Computed values

MnCo₃Pt₂Ni₂ [P-4m2, no. 115], at 4 GPa by PBEsol => atomic volume 12 Å^3/atom